First-principles data

Q: What does DFT (r2SCAN) give for orthorhombic TiW in Cmmm, No. 65 (+3% uniaxial deformation along [010], cell otherwise fixed)?
A: The density of states within about 0.2 eV of the Fermi level is 1.330 states/eV per atom, the mean Fermi velocity is 4.010 10⁵ m/s, the energy relative to the unstrained cell is 13.67 meV/atom and the uniaxial stress, positive in tension is 8.919 GPa.

Task: estimate the DFT-PBE result for tetragonal IrCu2 in I4/mmm, No. 139.
Answer: density of states within about 0.2 eV of the Fermi level 0.896 states/eV per atom and mean Fermi velocity 3.747 10⁵ m/s

Task: estimate the DFT-PBEsol result for cubic Pd2Si in Fm-3m, No. 225 (under biaxial strain of +1% in the (001) plane).
Answer: density of states within about 0.2 eV of the Fermi level 0.484 states/eV per atom, mean Fermi velocity 6.410 10⁵ m/s, energy relative to the unstrained cell -1.658 meV/atom and mean in-plane stress, positive in tension 0.155 GPa

Q: What does PW91 give for tetragonal TaNi2 in I4/mmm, No. 139 (under biaxial strain of +2.25% in the (100) plane)?
A: The density of states within about 0.2 eV of the Fermi level is 0.491 states/eV per atom and the mean Fermi velocity is 3.833 10⁵ m/s.

Q: What does DFT-PBEsol give for ZrTiSi2 in Pmn21 (-1.6% biaxial strain in the (001) plane)?
A: The density of states within about 0.2 eV of the Fermi level is 0.309 states/eV per atom.

Q: What does DFT-PBEsol give for Sr2HfNbO6 in I4/m?
A: The density of states within about 0.2 eV of the Fermi level is 0.240 states/eV per atom.

Q: What does DFT-PBE give for TaN in P-62m (-1.6% uniaxial strain along [0001])?
A: The density of states within about 0.2 eV of the Fermi level is 0.092 states/eV per atom.

Task: estimate the DFT-PBEsol result for a two-dimensional crystal of NbMoTe4.
Answer: density of states within about 0.2 eV of the Fermi level 0.744 states/eV per atom and mean in-plane Young's modulus of the sheet 41.82 N/m

Q: What does LAK give for tetragonal BaAl4 in I4/mmm, No. 139 (under uniaxial strain of -0.75% in the [001] direction)?
A: The density of states within about 0.2 eV of the Fermi level is 0.244 states/eV per atom.

Q: What does PW91 give for hexagonal NbReSe2Te2 in P-6m2, No. 187 (external pressure of 3 GPa)?
A: The density of states within about 0.2 eV of the Fermi level is 0.937 states/eV per atom.

Task: estimate the DFT-PBE result for rhombohedral Hf2W2C3 in R-3m, No. 166 (under uniaxial strain of +1.5% in the [0001] direction).
Answer: density of states within about 0.2 eV of the Fermi level 0.484 states/eV per atom, energy relative to the unstrained cell 2.757 meV/atom and uniaxial stress, positive in tension 4.555 GPa

Task: estimate the DFT (LDA) result for HFeSe2 in Pnnm (+3% biaxial strain in the (100) plane).
Answer: density of states within about 0.2 eV of the Fermi level 0.567 states/eV per atom, spin polarisation near the Fermi level 12.41 %, largest spin moment on one atom 0.684 μB, energy relative to the unstrained cell 13.16 meV/atom and mean in-plane stress, positive in tension 5.217 GPa